compound; symmetry; case; method; remark; base-10 logarithm of the number of vacancies per host atom needed to bind half of the carbon atoms at 100 °C; base-10 logarithm of the number of vacancies per host atom needed to bind half of the carbon atoms at 400 °C; base-10 logarithm of the number of vacancies per host atom needed to bind half of the carbon atoms at 800 °C
orthorhombic molybdenum mononitride; Pnma; C bound to the N vacancy; RPBE on rescaled r2SCAN geometries; not checked against measurements; -54.5; -30.1; -18.8